Computed values

According to DFT-r2SCAN, Ac2CdZrO6 (P21/c) has a DOS effective mass m_d* of the conduction band of 0.40 mₑ, an effective density of states at the conduction band edge at 300 K of 6.4e+18 per cm³, an E_CB2 − E_CB1 of 0.36 eV, a hole effective mass of 1.4 mₑ, a density-of-states mass m_d* for holes of 1.5 mₑ and an effective DOS N_v (T = 300 K) of 4.8e+19 per cm³.
At the r2SCAN+rVV10 level, CH3EuO7S (P41, #76) shows a DOS effective mass m_d* of the conduction band of 18 mₑ, an effective density of states at the conduction band edge at 300 K of 1.9e+21 per cm³, an energy separation to the next conduction band of the same spin of 0.00 eV, an energy of the opposite-spin conduction band minimum above the CBM of 3.92 eV, a hole effective mass of 34 mₑ and a density-of-states mass m_d* for holes of 16 mₑ.
At the DFT-r2SCAN level, CdRhF6 (R-3, #148) shows a DOS effective mass m_d* of the conduction band of 7.9 mₑ, an effective density of states at the conduction band edge at 300 K of 5.6e+20 per cm³, an energy separation to the next conduction band of the same spin of 2.32 eV, an energy of the opposite-spin conduction band minimum above the CBM of 2.00 eV, a hole effective mass of 9.4 mₑ and a density-of-states mass m_d* for holes of 17 mₑ.
According to DFT-r2SCAN, ameghinite (NaB3O3(OH)4) has a DOS effective mass m_d* of the conduction band of 0.58 mₑ, an effective density of states at the conduction band edge at 300 K of 1.1e+19 per cm³, an E_CB2 − E_CB1 of 1.36 eV, a hole effective mass of 22 mₑ, a density-of-states mass m_d* for holes of 15 mₑ and an effective DOS N_v (T = 300 K) of 1.5e+21 per cm³.
According to r2SCAN+rVV10, C10H14CdN4O4 (P-1, #2) has a DOS effective mass m_d* of the conduction band of 6.7 mₑ, an effective density of states at the conduction band edge at 300 K of 4.4e+20 per cm³, an E_CB2 − E_CB1 of 0.14 eV, a hole effective mass of 4.9 mₑ, a density-of-states mass m_d* for holes of 10 mₑ and an effective DOS N_v (T = 300 K) of 8.1e+20 per cm³.
According to r2SCAN+rVV10, K3PaSe4 (Cmmm) has a DOS effective mass m_d* of the conduction band of 16 mₑ, an effective density of states at the conduction band edge at 300 K of 1.5e+21 per cm³, an E_CB2 − E_CB1 of 0.01 eV, a hole effective mass of 1.4 mₑ, a density-of-states mass m_d* for holes of 1.4 mₑ and an effective DOS N_v (T = 300 K) of 4e+19 per cm³.
At the r2SCAN+rVV10 level, PbY2I2 (P-3m1, #164) shows a DOS effective mass m_d* of the conduction band of 1.1 mₑ, an effective density of states at the conduction band edge at 300 K of 2.9e+19 per cm³, an E_CB2 − E_CB1 of 1.71 eV, a hole effective mass of 0.78 mₑ, a density-of-states mass m_d* for holes of 1.7 mₑ and an effective DOS N_v (T = 300 K) of 5.4e+19 per cm³.
At the DFT-r2SCAN level, HfSnF6 (C2/m, #12) shows a DOS effective mass m_d* of the conduction band of 1.7 mₑ, an effective density of states at the conduction band edge at 300 K of 5.4e+19 per cm³, an E_CB2 − E_CB1 of 0.35 eV, a hole effective mass of 0.91 mₑ, a density-of-states mass m_d* for holes of 1.8 mₑ and an effective DOS N_v (T = 300 K) of 6.3e+19 per cm³.
According to r2SCAN+rVV10, K4Ru2OBr10 (I4/mmm, #139) has a DOS effective mass m_d* of the conduction band of 15 mₑ, an effective density of states at the conduction band edge at 300 K of 1.4e+21 per cm³, an E_CB2 − E_CB1 of 0.00 eV, a hole effective mass of 2.6 mₑ, a density-of-states mass m_d* for holes of 5.1 mₑ and an effective DOS N_v (T = 300 K) of 2.9e+20 per cm³.
According to DFT-r2SCAN, InBS2 (R-3m, #166) has a DOS effective mass m_d* of the conduction band of 2.2 mₑ, an effective density of states at the conduction band edge at 300 K of 8.3e+19 per cm³, an E_CB2 − E_CB1 of 0.10 eV, a hole effective mass of 1.1 mₑ, a density-of-states mass m_d* for holes of 4.2 mₑ and an effective DOS N_v (T = 300 K) of 2.2e+20 per cm³.
At the DFT-r2SCAN level, Os2Si3 (Pbcn) shows a DOS effective mass m_d* of the conduction band of 0.62 mₑ, an effective density of states at the conduction band edge at 300 K of 1.2e+19 per cm³, an E_CB2 − E_CB1 of 0.00 eV, a hole effective mass of 0.40 mₑ, a density-of-states mass m_d* for holes of 0.48 mₑ and an effective DOS N_v (T = 300 K) of 8.4e+18 per cm³.
According to DFT-r2SCAN, Al5P3Se3 (Pmm2, #25) has a DOS effective mass m_d* of the conduction band of 0.41 mₑ, an effective density of states at the conduction band edge at 300 K of 6.6e+18 per cm³, an E_CB2 − E_CB1 of 0.17 eV, a hole effective mass of 0.95 mₑ, a density-of-states mass m_d* for holes of 2.2 mₑ and an effective DOS N_v (T = 300 K) of 8.4e+19 per cm³.
According to DFT-r2SCAN, Ag2CdSiO4 (I-4, #82) has a DOS effective mass m_d* of the conduction band of 0.34 mₑ, an effective density of states at the conduction band edge at 300 K of 5.1e+18 per cm³, a hole effective mass of 1.3 mₑ, a density-of-states mass m_d* for holes of 1.4 mₑ, an effective DOS N_v (T = 300 K) of 4.1e+19 per cm³ and an E(VB) − E(VB−1) of 0.99 eV.
At the r2SCAN+rVV10 level, C17H15NO3 (P-1, #2) shows a DOS effective mass m_d* of the conduction band of 4.3 mₑ, an effective density of states at the conduction band edge at 300 K of 2.2e+20 per cm³, an E_CB2 − E_CB1 of 0.30 eV, a hole effective mass of 5.1 mₑ, a density-of-states mass m_d* for holes of 7.7 mₑ and an effective DOS N_v (T = 300 K) of 5.4e+20 per cm³.
At the r2SCAN+U+rVV10 level, Rb2V3Cl8 (C2/m, #12) shows a DOS effective mass m_d* of the conduction band of 8.9 mₑ, an effective density of states at the conduction band edge at 300 K of 6.7e+20 per cm³, an energy separation to the next conduction band of the same spin of 0.04 eV, an energy of the opposite-spin conduction band minimum above the CBM of 0.00 eV, a hole effective mass of 20 mₑ and a density-of-states mass m_d* for holes of 11 mₑ.
At the DFT-r2SCAN level, Li2SiO3 (Cmc21, #36) shows a DOS effective mass m_d* of the conduction band of 0.56 mₑ, an effective density of states at the conduction band edge at 300 K of 1.1e+19 per cm³, an E_CB2 − E_CB1 of 3.42 eV, a hole effective mass of 2.7 mₑ, a density-of-states mass m_d* for holes of 4.8 mₑ and an effective DOS N_v (T = 300 K) of 2.6e+20 per cm³.
According to r2SCAN+rVV10, K2TiS3 (C2/c, #15) has a DOS effective mass m_d* of the conduction band of 2.5 mₑ, an effective density of states at the conduction band edge at 300 K of 9.8e+19 per cm³, an E_CB2 − E_CB1 of 0.74 eV, a hole effective mass of 0.87 mₑ, a density-of-states mass m_d* for holes of 2.4 mₑ and an effective DOS N_v (T = 300 K) of 9.4e+19 per cm³.
At the r2SCAN+rVV10 level, TlZnInCl4 (P21/m, #11) shows a DOS effective mass m_d* of the conduction band of 0.88 mₑ, an effective density of states at the conduction band edge at 300 K of 2.1e+19 per cm³, an E_CB2 − E_CB1 of 0.14 eV, a hole effective mass of 1.6 mₑ, a density-of-states mass m_d* for holes of 3.0 mₑ and an effective DOS N_v (T = 300 K) of 1.3e+20 per cm³.
At the r2SCAN+U level, InUBr5 (C2/c, #15) shows a DOS effective mass m_d* of the conduction band of 19 mₑ, an effective density of states at the conduction band edge at 300 K of 2e+21 per cm³, an energy separation to the next conduction band of the same spin of 0.22 eV, a hole effective mass of 2.2 mₑ, a density-of-states mass m_d* for holes of 2.6 mₑ and an effective DOS N_v (T = 300 K) of 1.1e+20 per cm³.
According to r2SCAN+rVV10, LaPaSe4 (P4/mmm, #123) has a DOS effective mass m_d* of the conduction band of 3.1 mₑ, an effective density of states at the conduction band edge at 300 K of 1.4e+20 per cm³, an E_CB2 − E_CB1 of 0.16 eV, a hole effective mass of 0.44 mₑ, a density-of-states mass m_d* for holes of 0.53 mₑ and an effective DOS N_v (T = 300 K) of 9.6e+18 per cm³.
At the DFT-r2SCAN level, Ba2PtZrO6 (Fm-3m, #225) shows a DOS effective mass m_d* of the conduction band of 4.1 mₑ, an effective density of states at the conduction band edge at 300 K of 2.1e+20 per cm³, an E_CB2 − E_CB1 of 0.00 eV, a hole effective mass of 2.5 mₑ, a density-of-states mass m_d* for holes of 11 mₑ and an effective DOS N_v (T = 300 K) of 9.1e+20 per cm³.
According to r2SCAN+U+rVV10, Fe2SnBr6Cl2 (P-3, #147) has a DOS effective mass m_d* of the conduction band of 10 mₑ, an effective density of states at the conduction band edge at 300 K of 8.3e+20 per cm³, an energy separation to the next conduction band of the same spin of 0.06 eV, a hole effective mass of 4.3 mₑ, a density-of-states mass m_d* for holes of 7.5 mₑ and an effective DOS N_v (T = 300 K) of 5.2e+20 per cm³.
According to DFT-r2SCAN, NaV2AsO8 (C2/m, #12) has a DOS effective mass m_d* of the conduction band of 12 mₑ, an effective density of states at the conduction band edge at 300 K of 9.8e+20 per cm³, an E_CB2 − E_CB1 of 0.55 eV, a hole effective mass of 2.2 mₑ, a density-of-states mass m_d* for holes of 3.7 mₑ and an effective DOS N_v (T = 300 K) of 1.8e+20 per cm³.
According to DFT-r2SCAN, LuGeO3Cl (C2/m, #12) has a DOS effective mass m_d* of the conduction band of 0.50 mₑ, an effective density of states at the conduction band edge at 300 K of 8.9e+18 per cm³, an E_CB2 − E_CB1 of 0.78 eV, a hole effective mass of 2.7 mₑ, a density-of-states mass m_d* for holes of 4.6 mₑ and an effective DOS N_v (T = 300 K) of 2.5e+20 per cm³.
According to r2SCAN+rVV10, Rb4Al2S5 (Pna21, #33) has a DOS effective mass m_d* of the conduction band of 0.34 mₑ, an effective density of states at the conduction band edge at 300 K of 5e+18 per cm³, an E_CB2 − E_CB1 of 0.66 eV, a hole effective mass of 9.1 mₑ, a density-of-states mass m_d* for holes of 9.6 mₑ and an effective DOS N_v (T = 300 K) of 7.5e+20 per cm³.
According to DFT-r2SCAN, CmHPo (P-6m2, #187) has a DOS effective mass m_d* of the conduction band of 0.61 mₑ, an effective density of states at the conduction band edge at 300 K of 1.2e+19 per cm³, an energy separation to the next conduction band of the same spin of 0.09 eV, a hole effective mass of 0.64 mₑ, a density-of-states mass m_d* for holes of 1.5 mₑ and an effective DOS N_v (T = 300 K) of 4.7e+19 per cm³.
At the r2SCAN+U level, NaMnCrF6 (P321, #150) shows a DOS effective mass m_d* of the conduction band of 19 mₑ, an effective density of states at the conduction band edge at 300 K of 2.1e+21 per cm³, an energy separation to the next conduction band of the same spin of 0.00 eV, an energy of the opposite-spin conduction band minimum above the CBM of 0.19 eV, a hole effective mass of 22 mₑ and a density-of-states mass m_d* for holes of 9.8 mₑ.
At the r2SCAN+rVV10 level, TlGdSiS4 (P21) shows a DOS effective mass m_d* of the conduction band of 9.9 mₑ, an effective density of states at the conduction band edge at 300 K of 7.8e+20 per cm³, an energy separation to the next conduction band of the same spin of 0.01 eV, a hole effective mass of 1.3 mₑ, a density-of-states mass m_d* for holes of 2.8 mₑ and an effective DOS N_v (T = 300 K) of 1.2e+20 per cm³.
At the DFT-r2SCAN level, Y3Sb5O12 (I-43m, #217) shows a DOS effective mass m_d* of the conduction band of 10 mₑ, an effective density of states at the conduction band edge at 300 K of 8.2e+20 per cm³, an E_CB2 − E_CB1 of 0.00 eV, a hole effective mass of 6.8 mₑ, a density-of-states mass m_d* for holes of 9.9 mₑ and an effective DOS N_v (T = 300 K) of 7.8e+20 per cm³.
At the r2SCAN+U level, LiSrLa3FeO8 (Amm2, #38) shows a DOS effective mass m_d* of the conduction band of 16 mₑ, an effective density of states at the conduction band edge at 300 K of 1.5e+21 per cm³, an energy separation to the next conduction band of the same spin of 0.37 eV, a hole effective mass of 5.1 mₑ, a density-of-states mass m_d* for holes of 6.2 mₑ and an effective DOS N_v (T = 300 K) of 3.9e+20 per cm³.
According to r2SCAN+U, Sr3FeSbO7 (I4mm, #107) has a DOS effective mass m_d* of the conduction band of 0.66 mₑ, an effective density of states at the conduction band edge at 300 K of 1.3e+19 per cm³, an energy separation to the next conduction band of the same spin of 1.01 eV, a hole effective mass of 0.92 mₑ, a density-of-states mass m_d* for holes of 2.9 mₑ and an effective DOS N_v (T = 300 K) of 1.3e+20 per cm³.
According to DFT-r2SCAN, La2Ti2O7 (C2/m, #12) has a DOS effective mass m_d* of the conduction band of 8.7 mₑ, an effective density of states at the conduction band edge at 300 K of 6.4e+20 per cm³, an E_CB2 − E_CB1 of 0.00 eV, a hole effective mass of 2.6 mₑ, a density-of-states mass m_d* for holes of 4.1 mₑ and an effective DOS N_v (T = 300 K) of 2.1e+20 per cm³.